Computed values

compound & symmetry & system & theory & remark & result & measured \\
\hline
ordered VMoGe$_{1.5}$Si$_{2.5}$ & Amm2 & - & AM05 & - & volume per atom 13.4 Å³ per atom & - \\
Na$_3$ClI$_2$ & P$\bar{3}$m1 & - & GW (G0W0 from LDA) & - & computed minimum direct band gap 5.218 eV & - \\
NaLi2CuZrSe4 & P-42m & - & PBE & - & conduction-band effective mass 0.90 m_0 & - \\
Ge$_3$Sb$_4$ & P6$_3$/m & - & r2SCAN & - & C11 43.52 GPa; C12 19.87 GPa; C13 24.15 GPa; C33 64.46 GPa; C44 -5.30 GPa & - \\
Sr$_2$TiNbO$_6$ & P4/mmm & - & PBEsol & - & density of states N(E) averaged over approximately E$_F$ ± 0.2 eV 0.198 states/eV per atom & - \\
CaTa$_2$O$_6$ & Fm$\bar{3}$m & - & PBE & - & modulus of rigidity (Hill average) 108.0 GPa; aggregate Young's modulus Y (VRH) 275.1 GPa; C11 460.5 GPa; C12 73.49 GPa; C44 71.55 GPa & - \\
KMgSb & P4/nmm & - & r2SCAN & doubtful & harmonic average of the effective mass of holes over crystal directions 0.569 m_0 & - \\
ordered RbBr$_{0.5}$I$_{0.5}$ & P4/mmm & lattice fixed to that of Cs$_2$BrI & PET-MAD-S 1.6+D3(BJ) (machine-learned potential) & - & modulus of rigidity (Hill average) 4.53 GPa; aggregate Young's modulus Y (VRH) 11.53 GPa; C11 26.92 GPa; C12 -0.97 GPa; C13 -0.56 GPa; C33 26.16 GPa & - \\
TiTaCo$_6$ & P4/mmm & - & PBEsol & - & volume per atom 11.2 Å³ per atom & - \\
Hf3ReS8 & Pmm2 & - & r²SCAN+D3(BJ) & - & density of states N(E) averaged over approximately E$_F$ ± 0.4 eV 0.179 states/eV per atom & - \\
ordered InP$_{0.2}$As$_{0.4}$Sb$_{0.4}$ & R3m & pressurized to 1 GPa & SevenNet-0 (machine-learned potential) & - & volume per atom 30.9 Å³ per atom & - \\
Li$_5$EuIn & Pnma & - & PBE+U & - & formation enthalpy -0.14 eV atom⁻¹ & - \\
ordered Cd$_{0.875}$Hg$_{0.125}$S & Cm & - & PBEsol+D3 & - & harmonic average of the effective mass of holes over crystal directions 0.308 m_0 & - \\
Ga$_3$P$_2$As & Imm2 & - & PBE & - & harmonic average of the effective mass of holes over crystal directions 0.149 m_0 & - \\
orthorhombic MgSiN$_2$ & - & uniaxial strain ∥ [100]: +2% & SevenNet-l3i5 (machine-learned potential) & - & total energy per atom referenced to zero strain 3.231 meV/atom; uniaxial stress σ (positive in tension) 4.806 GPa & - \\
HfC & Fm$\bar{3}$m & lattice fixed to that of TiC & PBEsol & - & bulk modulus 548 GPa & unstrained HfC (B1 NaCl, Fm-3m): bulk modulus 242 GPa (298 K) \\
Ru$_2$NiSi$_6$ & I4/mmm & - & PBEsol & - & density of states N(E) averaged over approximately E$_F$ ± 0.2 eV 0.448 states/eV per atom & - \\
TaS2 & - & sheet, +0.8% biaxial strain in its plane & BLYP & - & lowest Γ-point phonon frequency excluding acoustic modes (imaginary reported as negative) 160.8 cm⁻¹ & - \\
CdF$_2$ & - & freestanding sheet, ε$_{xx}$ = +3.2%, other strain components zero, x ∥ shortest lattice vector & PBE & without LO-TO splitting & highest optical phonon frequency at Γ 297 cm⁻¹ & - \\
LiS & P6$_3$/mmc & - & BLYP & - & conduction-band effective mass 0.49 m_0 & - \\
Zr$_2$Ge$_2$SO & P4mm & - & r2SCAN & - & formation enthalpy -1.40 eV atom⁻¹ & - \\
Ba3SrNb2O9 & P-3m1 & - & HSE06@PBE & - & computed minimum direct band gap 4.903 eV & - \\
Ga3As2Sb & Imm2 & - & PBEsol & - & lattice constant a 4.113 Å; unit cell dimension b 12.33 Å; c lattice constant 5.806 Å; theoretical density 5.425 g cm⁻³; mean nearest-neighbor separation 2.480 Å; shortest Ga–X distance (X in the first shell) 2.455 Å & - \\
Zr3MoN4 & Cmmm & on the lattice of Ti3MoN4 & LDA & - & computed electronic band gap 0.00 eV & - \\